[LAK on r²SCAN geometries] amorphous InGaZnO4 generated with a cooling rate of 3 K/ps, In atom (neighbours O at 2.11, 2.12, 2.15, 2.22, 2.24 and 2.42 Å; nearest metal Zn at 2.93 Å; 4.68 Å from the defect) at an O vacancy (charge +1; the missing O was bonded to 1 Ga and 3 Zn; nearest metals Ga at 1.9 Å, Zn at 2.1 Å, Zn at 2.8 Å, Zn at 3.1 Å and Ga at 3.3 Å) (remark: not checked against measurements; a learned potential made the glass; it may ionize in a larger cell; the isotropic part lacks core polarization; this form is never the stable one in HSE06): isotropic hyperfine interaction with the indium-115 nucleus = 44.9 MHz, smallest-magnitude eigenvalue of the In-115 hyperfine matrix = 43.8 MHz, ¹¹⁵In A-tensor principal value (middle by absolute value) = 44.1 MHz, ¹¹⁵In hyperfine interaction along the principal axis of strongest coupling = 46.7 MHz